DFT results

At the GGA-PBEsol level, LiCuZnHfS4 [P222] (under uniaxial strain of +2% in the [010] direction) shows a mean electron mass of 0.50 electron masses. According to r²SCAN, ordered Ga0.75Al0.25N [P3m1] (under uniaxial strain of -0.8% in the [0001] direction) has a mean electron mass of 0.22 electron masses. According to r2SCAN+D3(BJ), C5H4N2O3Se2 [P-1] has a mean electron mass of 2.54 electron masses. According to r2SCAN+D3(BJ), TiSHCl [R3m] ((0001) plane strained biaxially by +1.6%, remaining dimensions unchanged) has a mean electron mass of 2.07 electron masses. At the WC level, Zn2AlNSe2 [Cmc2_1] shows a mean electron mass of 0.15 electron masses. According to HSE06+D3, C18H10Cl2O2Se2 [P-1] (P = 4 GPa) (remark: doubtful) has a mean electron mass of 4.30 electron masses. According to HSE, the rubidium magnesium copper telluride RbMgCuTe2 [I-4m2] has a mean electron mass of 0.19 electron masses. According to PBEsol+D3(BJ), ordered PbCd2Se1.5Te1.5 [Cm] (P = 1.5 GPa) has a mean electron mass of 0.33 electron masses. At the GGA-PBEsol level, CdAl2O4 (cadmium aluminum oxide) [P2_1/m] ((001) plane strained biaxially by +2%, remaining dimensions unchanged) shows a mean electron mass of 0.32 electron masses. According to r2SCAN+D3(BJ), AgC6F5 [Cmcm] (+2.25% shear strain between [001] and [100]) has a mean electron mass of 1.41 electron masses. At the TASK level, Pb3ZnSTe3 [R3m] shows a mean electron mass of 1.30 electron masses. According to LDA, C24H16 [P21] has a mean electron mass of 3.57 electron masses.